| Compound | Space group | System | Theory | Result |
|---|---|---|---|---|
| YBiO$_4$ | P2$_1$/c, no. 14 | - | r2SCAN | magnetization M 0.00 μB/atom |
| ordered GaSe$_{0.5}$S$_{0.5}$ | P-3m1, no. 164 | - | HSE06 with spin-orbit coupling where it matters, averaged at 300 K, over all directions | average hole effective mass (HSE06) 0.47 m₀ |
| HgO2 | Pbca | - | HSE06 | theoretical smallest direct gap 2.60 eV; density 8.09 g/cm³; E$_{compound}$ − E$_{competing}$ phases 312 meV/atom |
| ScHfRuRh | F-43m, no. 216 | (111)-oriented surface | r2SCAN | surface energy 2.32 J m-2 |
| Na3YSi6O15 | C2/m | - | r2SCAN | shear modulus G 38 GPa; Young's modulus of elasticity 98 GPa |
| In$_2$S$_3$ | R-3m, no. 166 | (0001)-oriented surface | r2SCAN+rVV10 | surface energy 0.14 J m-2 |
| ZrSnSe$_4$ | P-3m1, no. 164 | - | optB86b-vdW | mean atomic volume 25.8 Å^3/atom |
| orthorhombic LaBO$_3$ | - | (011)-oriented surface | r2SCAN | surface energy 0.95 J m-2 |
| Rh2Au | P-3m1 | - | r2SCAN | enthalpy of formation 0.13 eV atom⁻¹ |
| Li$_2$Tl$_2$GeTe$_4$ | Fmm2, no. 42 | - | r2SCAN+rVV10 | magnetization M 0.00 μB/atom |
| HfTi$_5$C$_5$ | C2/m, no. 12 | - | isotropic Eliashberg theory in r2SCAN | superconducting critical temperature T$_c$ (isotropic Migdal–Eliashberg, r2SCAN) 0.0 K |
| AgMg$_2$AlTe$_4$ | I-42m, no. 121 | - | HSEsol | ε$_s$ 8.0 |
| CaCdPb | P-62m, no. 189 | - | r2SCAN | theoretical band-gap energy 0.00 eV |
| Hf$_4$MnN$_2$ | Cmcm, no. 63 | - | r2SCAN | shear modulus G 124 GPa; Young's modulus of elasticity 301 GPa |
| C15 LaMg2 | Fd-3m | - | Meep, on r2SCAN | dense-line contrast of the mask 95.4 %; mask-induced best-focus difference between two pitches 20.8 nm |
| CuRh$_2$O$_4$ | I4$_1$/amd, no. 141 | - | r2SCAN | magnetization M 0.14 μB/atom |